With r2SCAN ΔSCF, we obtain for a N-site vacancy in c-BN (charge +1, atom: N with 4 B at 1.52 to 1.59 Å, 2.5 Å from the defect) (remark: such values missed their lab check) an E_B(N 1s) − E_B(N 1s, perfect crystal) of 0.74 eV, a N 1s BE shift due to initial-state effects, relative to the perfect lattice of 0.83 eV and a final-state contribution to the N 1s core-level shift relative to the perfect crystal of -0.09 eV.

Calculations on an N atom (in C6H18HfN3; bonded to 2 C and Hf) of the adsorbed product of the step Hf(NMe2)4 → Hf(NMe2)3* + NMe2* on clean Ru(0001) (adsorbed at a surface density of 0.99 × 10¹⁴ per cm²) with PBEsol ΔSCF on r2SCAN+rVV10 geometries (remark: not checked against measurements; the product may have lower forms; the hole is probably overscreened in this small cell) yield a work-function-corrected N 1s BE shift (adsorbate-free surface Φ added) relative to N bonded to 2 C and Hf in gas-phase TDMAHf of 0.19 eV.

Calculations on an N atom (in C9H27N3Sn; bonded to 2 C and Sn) of reacted Sn(iPr)(NMe2)3 (turned into C9H27N3Sn (with H2 from the slab, on O)) on α-cristobalite SiO2(101) with 4.9 single silanols per nm² (coverage 0.61 per nm²) with r2SCAN ΔSCF on r2SCAN+rVV10 geometries (remark: not checked against measurements; other products may be lower) yield a core-level N 1s binding-energy shift (relative to N bonded to 2 C and Sn in gaseous Sn(iPr)(NMe2)3) of 0.82 eV, an initial-state part of the N 1s shift (relative to N bonded to 2 C and Sn in gaseous Sn(iPr)(NMe2)3) of 1.38 eV and a final-state (screening) part of the N 1s shift (relative to N bonded to 2 C and Sn in gaseous Sn(iPr)(NMe2)3) of -0.56 eV.

Calculations on an N atom (bonded to 1 H at 1.03 Å, 2 Si at 1.83 to 1.88 Å and 1 Ga at 1.99 Å; 3.0 Å from the defect's centre; 1.0 Å into the amorphous Si3N4 from the interface at the Ga face (0001) of GaN) at an N vacancy (charge -1; 3.7 Å into the amorphous Si3N4 from the interface at the Ga face (0001) of GaN) in a stack of slab of GaN with Si₃N₄-covered polar faces with HSE06 ΔSCF (remark: atoms' shifts narrowly missed their lab check; one small model of the interface; includes a wider rearrangement of the stack; atoms move off their sites) yield a ΔE_B(N 1s) relative to the same atom in the defect-free system of -0.55 eV.